DFT results

With PBEsol ΔSCF on r2SCAN geometries, we obtain for substitutional vanadium on the Hf site in baddeleyite-type HfO₂ (charge +1, atom: Hf with 7 O at 2.03 to 2.20 Å, 3.9 Å from the defect) (remark: such values missed their lab check, which had only other elements; the frozen core may make Hf's shifts 10 to 20% too large) a ΔBE(Hf 4f) vs. defect-free bulk of 0.36 eV.
With r2SCAN ΔSCF on HSE06 geometries, we obtain for a Hf atom (bonded to 1 H at 1.96 Å and 6 O at 2.00 to 2.42 Å; bonded to the added H; 0.4 Å into the amorphous HfO2 from the interface) at interstitial H (charge -1; 0.9 Å into the amorphous SiO2 from the interface) in a stack of non-crystalline HfO₂ layer over a non-crystalline SiO₂ underlayer (remark: atoms' shifts narrowly missed their lab check; one small model of the interface; the frozen core made Hf's shifts 21% too large in test molecules; not converged with the cell's size) a ΔBE(Hf 4f) vs. the interior mean of defect-free amorphous HfO₂ of -0.62 eV.